| formula | space group | theory | calculated band gap [eV] |
|---|---|---|---|
| Ba$_{2}$CdIrO$_{6}$ | Fm$\bar{3}$m | HSE | 2.04 |